YScTe3 (P21/m, no. 11) was studied in r2SCAN+rVV10, where its electron mass (along b) equals 0.44 m_e, its electron mass (along a) equals 0.69 m_e and its electron mass (normal to the ab plane) equals 5.7 m_e.

Sm3IrO7 (Pm, no. 6) was studied in r2SCAN, where its electron mass (along b) equals 1.8 m_e, its electron mass (at 2° from [10−1]) equals 12 m_e and its electron mass (at 3° from [101]) equals 24 m_e.

Rb3HfF7 (Cm, no. 8) was studied in r2SCAN, where its electron mass (at 7° from the normal to the bc plane) equals 0.67 m_e and its electron mass (across that direction) equals 0.59 m_e.

KTl3In2I6 (C2/m, no. 12) was studied in r2SCAN+rVV10, where its electron mass (at 16° from c) equals 0.33 m_e, its electron mass (along b) equals 0.37 m_e and its electron mass (at 16° from the normal to the bc plane) equals 0.40 m_e.

Within r2SCAN, SrCuF6 (P-1, no. 2) is found to have an electron mass (at 2° from [1−10]) of 2.0 m_e and an electron mass (at 20° from c) of 12 m_e.

Within r2SCAN, AuScGeS3 (Cmcm, no. 63) is found to have an electron mass (along a) of 0.36 m_e, an electron mass (along c) of 0.51 m_e and an electron mass (along b) of 0.78 m_e.

Within r2SCAN, LiCaGdSe3 (C2/m) is found to have an electron mass (along b) of 0.28 m_e, an electron mass (along c) of 0.39 m_e and an electron mass (normal to the bc plane) of 1.2 m_e.

Within r2SCAN+rVV10, C6H4N2O2S (P21/c, no. 14) is found to have an electron mass (at 2° from c) of 5.3 m_e and an electron mass (along b) of 7.8 m_e.

Within r2SCAN+rVV10, ZnInGaSe3S (P1, no. 1) is found to have an electron mass (at 10° from the normal to the ab plane) of 0.25 m_e and an electron mass (across that direction) of 0.17 m_e.

Within r2SCAN+rVV10, PaS3 (P21/m, no. 11) is found to have an electron mass (at 2° from [101]) of 2.8 m_e and an electron mass (along b) of 6.0 m_e.

Within r2SCAN, LiSrBiS3 (P21/m) is found to have an electron mass (along b) of 0.20 m_e, an electron mass (at 2° from a) of 0.66 m_e and an electron mass (at 2° from the normal to the ab plane) of 7.1 m_e.

NaTlRuF6 (P312, no. 149) was studied in r2SCAN, where its electron mass (in the ab plane) equals 15 m_e and its electron mass (along c) equals 14 m_e.